Computed values

[PBEsol+DMFT] rhombohedral CdMoF6 (R-3, #148), (0001) biaxial strain, ε = -1.6%: max. long-lived d moment (PM state) = 1.865 μ_B, largest instantaneous d-shell magnetic moment = 2.090 μ_B
[PBEsol+DMFT] V3IrN (Pm-3m): max. long-lived d moment (PM state) = 0.242 μ_B, largest instantaneous d-shell magnetic moment = 1.838 μ_B, quasiparticle mass renormalization = 1.317
[PBEsol+DMFT] NbIr2Co (Cmcm): max. long-lived d moment (PM state) = 0.179 μ_B, largest instantaneous d-shell magnetic moment = 1.706 μ_B, quasiparticle mass renormalization = 1.190
[PBEsol+DMFT] tetragonal Sc4ZrFe5 (P4/mmm, #123), under 2 GPa: max. long-lived d moment (PM state) = 1.267 μ_B, largest instantaneous d-shell magnetic moment = 2.059 μ_B, quasiparticle mass renormalization = 2.167
[PBEsol+DMFT] Ag2Cu2CrTe4 (C2/m): max. long-lived d moment (PM state) = 3.703 μ_B, largest instantaneous d-shell magnetic moment = 3.877 μ_B
[PBEsol+DMFT] rhombohedral Pb2MnGa2O6 (R-3m, #166), under 5 GPa: max. long-lived d moment (PM state) = 4.744 μ_B, largest instantaneous d-shell magnetic moment = 4.770 μ_B
[PBEsol+DMFT] monoclinic Rh3Co4Ni (Pm, #6): max. long-lived d moment (PM state) = 0.907 μ_B, largest instantaneous d-shell magnetic moment = 1.701 μ_B, quasiparticle mass renormalization = 2.076
[PBEsol+DMFT] monoclinic Ba2Nb3O8 (C2/m, #12), in the unit cell of Ba2Ir3O8: max. long-lived d moment (PM state) = 0.457 μ_B, largest instantaneous d-shell magnetic moment = 1.484 μ_B, quasiparticle mass renormalization = 1.520
[PBEsol+DMFT] orthorhombic ZrNbCN (Pmma, #51), (001) biaxial strain, ε = -0.5%: max. long-lived d moment (PM state) = 0.058 μ_B, largest instantaneous d-shell magnetic moment = 1.645 μ_B, quasiparticle mass renormalization = 1.038
[PBEsol+DMFT] tetragonal Ti2CrIr2NiIn2 (P-4m2, #115): max. long-lived d moment (PM state) = 2.060 μ_B, largest instantaneous d-shell magnetic moment = 2.772 μ_B
[PBEsol+DMFT] ZrPdSi (P-62m): max. long-lived d moment (PM state) = 0.008 μ_B, largest instantaneous d-shell magnetic moment = 0.792 μ_B, quasiparticle mass renormalization = 1.009
[PBEsol+DMFT] CoFe (C2/m), -1.5% biaxial strain in the (001) plane: max. long-lived d moment (PM state) = 0.603 μ_B, largest instantaneous d-shell magnetic moment = 1.921 μ_B, quasiparticle mass renormalization = 1.694
[PBEsol+DMFT] La3Ni2O6 (I4/mmm): max. long-lived d moment (PM state) = 1.415 μ_B, largest instantaneous d-shell magnetic moment = 1.617 μ_B
[PBEsol+DMFT] trigonal Cr2NbWN4 (P3m1, #156): max. long-lived d moment (PM state) = 0.573 μ_B, largest instantaneous d-shell magnetic moment = 2.018 μ_B, quasiparticle mass renormalization = 1.330
[PBEsol+DMFT] trigonal Ti3VC2P2 (P3m1, #156): max. long-lived d moment (PM state) = 0.199 μ_B, largest instantaneous d-shell magnetic moment = 1.787 μ_B, quasiparticle mass renormalization = 1.141
[PBEsol+DMFT] Cr2AlC MAX phase (P63/mmc): max. long-lived d moment (PM state) = 0.331 μ_B, largest instantaneous d-shell magnetic moment = 1.927 μ_B, quasiparticle mass renormalization = 1.341
[PBEsol+DMFT] tetragonal ordered Ba1.5Sr0.5NiBiO6 (P-4m2, #115): max. long-lived d moment (PM state) = 0.233 μ_B, largest instantaneous d-shell magnetic moment = 1.264 μ_B, quasiparticle mass renormalization = 1.427
[PBEsol+DMFT] tetragonal GdNi2P2 (I4/mmm, #139): max. long-lived d moment (PM state) = 0.021 μ_B, largest instantaneous d-shell magnetic moment = 0.967 μ_B, quasiparticle mass renormalization = 1.144
[PBEsol+DMFT] orthorhombic Sr3Cu2O5 (Immm, #71) (remark: doubtful: the run may have ended in a false, metastable or unconverged electronic or spin state): max. long-lived d moment (PM state) = 0.468 μ_B, largest instantaneous d-shell magnetic moment = 0.846 μ_B, quasiparticle mass renormalization = 4.092
[PBEsol+DMFT] tetragonal GdMnSi (P4/nmm, #129): max. long-lived d moment (PM state) = 1.933 μ_B, largest instantaneous d-shell magnetic moment = 2.620 μ_B
[PBEsol+DMFT] tetragonal CaNiO (P4_2/mmc, #131): max. long-lived d moment (PM state) = 0.014 μ_B, largest instantaneous d-shell magnetic moment = 0.846 μ_B
[PBEsol+DMFT] trigonal Cu3Pb3Se5Te (P3m1, #156): max. long-lived d moment (PM state) = 0.008 μ_B, largest instantaneous d-shell magnetic moment = 0.247 μ_B, quasiparticle mass renormalization = 1.000
[PBEsol+DMFT] rock-salt VN (Fm-3m), at 16 GPa: max. long-lived d moment (PM state) = 0.315 μ_B, largest instantaneous d-shell magnetic moment = 1.749 μ_B, quasiparticle mass renormalization = 1.473
[PBEsol+DMFT] orthorhombic ScFeC2 (Amm2, #38): max. long-lived d moment (PM state) = 0.498 μ_B, largest instantaneous d-shell magnetic moment = 1.784 μ_B, quasiparticle mass renormalization = 1.509
[PBEsol+DMFT] rhombohedral MnBi2AlO6 (R3, #146): max. long-lived d moment (PM state) = 3.860 μ_B, largest instantaneous d-shell magnetic moment = 3.936 μ_B
[PBEsol+DMFT] tetragonal CaAg2CuF8 (I-4, #82), in the unit cell of BaAg2CuF8: max. long-lived d moment (PM state) = 0.970 μ_B, largest instantaneous d-shell magnetic moment = 0.986 μ_B
[PBEsol+DMFT] Cu2RhI6 (R-3): max. long-lived d moment (PM state) = 0.024 μ_B, largest instantaneous d-shell magnetic moment = 1.133 μ_B, quasiparticle mass renormalization = 1.004
[PBEsol+DMFT] triclinic C6H23N3NiO7Se (P-1, #2), in the unit cell of C6H23N3NiO7S: max. long-lived d moment (PM state) = 1.855 μ_B, largest instantaneous d-shell magnetic moment = 1.895 μ_B
[PBEsol+DMFT] Mg2VO3 (Immm), -2% uniaxial strain along [010]: max. long-lived d moment (PM state) = 2.904 μ_B, largest instantaneous d-shell magnetic moment = 2.980 μ_B
[PBEsol+DMFT] Zn2V3MnO8 (R-3m), +0.75% biaxial strain in the (0001) plane: max. long-lived d moment (PM state) = 4.604 μ_B, largest instantaneous d-shell magnetic moment = 4.650 μ_B
[PBEsol+DMFT] cubic Hf2Co6B (Fm-3m, #225), +1.5% (001) biaxial strain, out-of-plane dimension fixed: max. long-lived d moment (PM state) = 0.267 μ_B, largest instantaneous d-shell magnetic moment = 1.428 μ_B, quasiparticle mass renormalization = 1.565
[PBEsol+DMFT] rhombohedral WRuCoAl9 (R3, #146): max. long-lived d moment (PM state) = 0.724 μ_B, largest instantaneous d-shell magnetic moment = 1.443 μ_B, quasiparticle mass renormalization = 2.165